First-principles data

Formula & Space group & Functional & Result \\
\hline
TcRh & R-3m & PBEsol & ρph(300 K) along the most conductive axis 10.43 μΩ cm; electrical resistivity anisotropy ratio (max/min) 1.38; phonon-limited electrical resistivity at 77 K from the Ziman formula 1.60 μΩ cm; temperature coefficient of the phonon-limited resistivity at 300 K 0.366 % per K; Drude relaxation time at 300 K 4.9 fs; PBEsol plasma energy 9.35 eV \\
inverse Heusler Fe2RuSi & - & PBEsol & ρph(300 K) along the most conductive axis 34.43 μΩ cm; average current spin polarisation with electron–phonon scattering alone 18 %; absolute value of the average spin polarisation of the phonon-limited current 18 %; largest phonon-limited transport spin polarisation along any direction 18 % \\
NaCa3N & P63/mmc, hexagonal & PBEsol & ρph(300 K) along the most conductive axis 8.94 μΩ cm; electrical resistivity anisotropy ratio (max/min) 2.33; phonon-limited electrical resistivity at 77 K from the Ziman formula 2.32 μΩ cm; temperature coefficient of the phonon-limited resistivity at 300 K 0.37 % per K; Drude relaxation time at 300 K 30.5 fs; PBEsol plasma energy 3.34 eV \\
YbPb & P4/mmm, tetragonal & PBEsol & ρph(300 K) along the most conductive axis 10.61 μΩ cm; electrical resistivity anisotropy ratio (max/min) 2.64; phonon-limited electrical resistivity at 77 K from the Ziman formula 3.07 μΩ cm; temperature coefficient of the phonon-limited resistivity at 300 K 0.339 % per K; Drude relaxation time at 300 K 15.3 fs; PBEsol plasma energy 4.89 eV \\
MgTi3N4 & R-3m & PBEsol & ρph(300 K) along the most conductive axis 41.92 μΩ cm; electrical resistivity anisotropy ratio (max/min) 1.82; phonon-limited electrical resistivity at 77 K from the Ziman formula 3.78 μΩ cm; temperature coefficient of the phonon-limited resistivity at 300 K 0.44 % per K; Drude relaxation time at 300 K 7.0 fs; PBEsol plasma energy 3.78 eV \\
CoRhAl2 & Fm-3m & PBEsol & ρph(300 K) along the most conductive axis 4.38 μΩ cm; electrical resistivity anisotropy ratio (max/min) 1.00; phonon-limited electrical resistivity at 77 K from the Ziman formula 0.44 μΩ cm; temperature coefficient of the phonon-limited resistivity at 300 K 0.40 % per K; Drude relaxation time at 300 K 57.2 fs; PBEsol plasma energy 4.42 eV \\
ThAuGe & P3m1, trigonal & PBEsol & ρph(300 K) along the most conductive axis 53.10 μΩ cm; electrical resistivity anisotropy ratio (max/min) 1.66; phonon-limited electrical resistivity at 77 K from the Ziman formula 15.98 μΩ cm; temperature coefficient of the phonon-limited resistivity at 300 K 0.34 % per K; Drude relaxation time at 300 K 5.9 fs; PBEsol plasma energy 3.39 eV \\
Th2Sb2AsS & P4mm, tetragonal & PBEsol & ρph(300 K) along the most conductive axis 8.02 μΩ cm; electrical resistivity anisotropy ratio (max/min) 131.61; phonon-limited electrical resistivity at 77 K from the Ziman formula 2.07 μΩ cm; temperature coefficient of the phonon-limited resistivity at 300 K 0.35 % per K; Drude relaxation time at 300 K 17.1 fs; PBEsol plasma energy 4.89 eV \\
Ba3Al2Ge2 & Immm, orthorhombic & PBEsol & ρph(300 K) along the most conductive axis 46.86 μΩ cm; electrical resistivity anisotropy ratio (max/min) 25.09; phonon-limited electrical resistivity at 77 K from the Ziman formula 19.42 μΩ cm; temperature coefficient of the phonon-limited resistivity at 300 K 0.35 % per K; Drude relaxation time at 300 K 10.6 fs; PBEsol plasma energy 2.12 eV \\
RaAl6Ge2 & I4/mmm & r²SCAN & ρph(300 K) along the most conductive axis 10.80 μΩ cm; electrical resistivity anisotropy ratio (max/min) 36.07; phonon-limited resistivity at 77 K from the Ziman formula (r2SCAN) 2.15 μΩ cm; temperature coefficient of the phonon-limited resistivity at 300 K in r2SCAN 0.378 % per K; Drude relaxation time at 300 K (r2SCAN) 9.5 fs; r2SCAN plasma frequency 5.68 eV \\
Zr2MoRu & Fm-3m, cubic & PBEsol & ρph(300 K) along the most conductive axis 11.31 μΩ cm; electrical resistivity anisotropy ratio (max/min) 1.00; phonon-limited electrical resistivity at 77 K from the Ziman formula 1.64 μΩ cm; temperature coefficient of the phonon-limited resistivity at 300 K 0.36 % per K; Drude relaxation time at 300 K 9.1 fs; PBEsol plasma energy 6.91 eV \\
La2SiI & P63/mmc, hexagonal & r²SCAN & ρph(300 K) along the most conductive axis 29.62 μΩ cm; electrical resistivity anisotropy ratio (max/min) 12.73; phonon-limited resistivity at 77 K from the Ziman formula (r2SCAN) 7.93 μΩ cm; temperature coefficient of the phonon-limited resistivity at 300 K in r2SCAN 0.35 % per K; Drude relaxation time at 300 K (r2SCAN) 13.6 fs; r2SCAN plasma frequency 2.90 eV \\
NbZn2Ga & P4/mmm, tetragonal & PBEsol & ρph(300 K) along the most conductive axis 6.67 μΩ cm; electrical resistivity anisotropy ratio (max/min) 1.11; phonon-limited electrical resistivity at 77 K from the Ziman formula 0.87 μΩ cm; temperature coefficient of the phonon-limited resistivity at 300 K 0.37 % per K; Drude relaxation time at 300 K 28.3 fs; PBEsol plasma energy 5.01 eV \\
YbNi2P2 & I4/mmm, tetragonal & PBEsol & ρph(300 K) along the most conductive axis 6.92 μΩ cm; electrical resistivity anisotropy ratio (max/min) 1.90; phonon-limited electrical resistivity at 77 K from the Ziman formula 1.29 μΩ cm; temperature coefficient of the phonon-limited resistivity at 300 K 0.38 % per K; Drude relaxation time at 300 K 27.1 fs; PBEsol plasma energy 4.22 eV \\
YRhH3 & Pm-3m, cubic & PBEsol & ρph(300 K) along the most conductive axis 16.19 μΩ cm; electrical resistivity anisotropy ratio (max/min) 1.00; phonon-limited electrical resistivity at 77 K from the Ziman formula 2.44 μΩ cm; temperature coefficient of the phonon-limited resistivity at 300 K 0.43 % per K; Drude relaxation time at 300 K 9.1 fs; PBEsol plasma energy 5.77 eV \\
TiMnCo3Ge & P3m1, trigonal & PBEsol & ρph(300 K) along the most conductive axis 35.12 μΩ cm; average current spin polarisation with electron–phonon scattering alone 100 %; absolute value of the average spin polarisation of the phonon-limited current 100 %; largest phonon-limited transport spin polarisation along any direction 100 % \\